Task: estimate the r2SCAN result for a (101) slab of Ti-Cu-Ga compound Ti₃Cu₂Ga (#123) (10.8 Å film).
Answer: work function 4.0 eV

Q: What does r2SCAN give for a (110) slab of Hf-Fe-Ir-Ga compound HfFeIrGa (#216) (6.5 Å film)?
A: The work function is 4.5 eV.

Q: What does SOGGA give for the (010) surface of Ti6WIr5 (Cmmm) (12.9 Å film)?
A: The work function is 4.5 eV.

Q: What does r²SCAN+SOC give for a (110) slab of Cd-Sn-Bi compound CdSnBi₂ (#122) (7.1 Å film)?
A: The work function is 4.3 eV.